DFT results

1. ZrSeTe (P3m1, trigonal), 2D form, 1 layer: PBE+D3(BJ) DOS near E_F (about ±0.2 eV) 0.263 states/eV per atom
2. Ag2CuSn (Pmn21, orthorhombic), (100) facet, 4.7 Å film: DFT-r2SCAN DOS near E_F (about ±0.2 eV) 0.521 states/eV per atom